DFT results

amorphous indium zinc oxide (1:1 In:Zn) with one O replaced by F (on a threefold-coordinated O site with Zn (1.86, 1.88 Å) and In (2.07 Å) neighbors in the pristine host) was studied in HSE06 hybrid DFT (remark: a learned potential made the glass; not checked against measurements; one site in one model), where its Fermi level, counted upwards from the conduction band minimum, at which the ion takes two electrons and parts into a neutral O vacancy and a distant ion (charge +1) equals 0.48 eV.
amorphous indium zinc oxide (1:2 In:Zn) with one O replaced by F (site: O, original bond lengths: O–Zn 1.96 and 2.03 Å, O–In 2.06 and 2.46 Å) was studied in HSE06 hybrid DFT (remark: a learned potential made the glass; not checked against measurements; one site in one model), where its Fermi level, counted upwards from the conduction band minimum, at which the ion takes two electrons and parts into a neutral O vacancy and a distant ion (charge +1) equals 0.69 eV.
fluorine incorporated in place of oxygen in an amorphous oxide of In, Ga and Zn in the atomic ratio 4:2:3 (at the oxygen site whose three bonds to indium measured 2.05, 2.10 and 2.11 Å before defect formation) was studied in r2SCAN meta-GGA (remark: a learned potential made the glass; not checked against measurements; one site in one model), where its Fermi level, counted upwards from the conduction band minimum, at which the ion takes two electrons and parts into a neutral O vacancy and a distant ion (charge +1) equals 0.70 eV.
F on O's site in amorphous In-Ga oxide (In:Ga = 2:1) (at an O site originally bonded to In at 2.08 Å, In at 2.14 Å, In at 2.15 Å, In at 2.40 Å) was studied in HSE06 hybrid DFT (remark: a learned potential made the glass; not checked against measurements; one site in one model), where its Fermi level, counted upwards from the conduction band minimum, at which the ion takes two electrons and parts into a neutral O vacancy and a distant ion (charge +1) equals 1.01 eV.
Within DD-PBE0, fluorine incorporated in place of oxygen in the amorphous InGaZnO4 network (O site coordinated by one Ga (1.85 Å), one Zn (2.05 Å) and two In (2.16, 2.55 Å) in the pristine host) (remark: a learned potential made the glass; not checked against measurements; one site in one model) is found to have a Fermi level, counted upwards from the conduction band minimum, at which the ion takes two electrons and parts into a neutral O vacancy and a distant ion (charge +1) of 0.23 eV.
fluorine incorporated in place of oxygen in an amorphous oxide of In, Ga and Zn in the atomic ratio 3:1:2 (on a threefold-coordinated O site with Zn (1.93, 1.94 Å) and In (2.05 Å) neighbors in the pristine host) was studied in DD-PBE0 (remark: a learned potential made the glass; not checked against measurements; one site in one model), where its Fermi level, counted upwards from the conduction band minimum, at which the ion takes two electrons and parts into a neutral O vacancy and a distant ion (charge +1) equals 0.39 eV.